{"formula": "Fe2Ir4GaAl", "sg": "P4/mmm", "xc": "HSE06", "density of states within about 0.2 eV of the Fermi level [states/eV per atom]": 0.189, "spin polarisation near the Fermi level [%]": -11.63, "largest spin moment on one atom [μB]": 3.705}